PBEsol predicts that a neutral Zn vacancy (site 1 of 3) in PtZn3 (C2/m) (32-atom cell) has a DOS within ~0.4 eV of EF of 0.306 states/eV per atom. HSE06 predicts that a neutral Ge-on-As antisite (5-fold site) in La2Ir4GeAs3 (P-4m2) (30-atom cell) has a DOS within ~0.4 eV of EF of 0.359 states/eV per atom. HISS gives substitutional C on the N site (site 2 of 4) in ordered Hf0.125Zr0.875N (P-6m2, no. 187) (12.5% C) a DOS within ~0.4 eV of EF of 0.180 states/eV per atom. PBEsol gives Hf6NbSn2 (P31m, no. 157) a DOS within ~0.4 eV of EF of 0.798 states/eV per atom. r2SCAN predicts that substitutional Ga on the Al site (11-fold site) in CrPt2Al4 (C2/m, no. 12) (1 in 24) has a DOS within ~0.4 eV of EF of 0.178 states/eV per atom, a net magnetic moment of the simulation cell (spin only) of 0.023 μB and a maximum local spin moment of 3.327 μB. r2SCAN+D3(BJ) gives substitutional Te on the Se site in V2Se (P4/nmm, no. 129) (1 in 8) a DOS within ~0.4 eV of EF of 0.746 states/eV per atom. r2SCAN predicts that a neutral Mg-on-Sn antisite in MgYSn2 (P4/mmm) (32-atom cell) has a DOS within ~0.4 eV of EF of 0.447 states/eV per atom. optB88-vdW predicts that substitutional Y on the Ca site in Ca2CuO3 (dicalcium cuprate) (Immm, no. 71) (1 in 10) has a DOS within ~0.4 eV of EF of 0.178 states/eV per atom.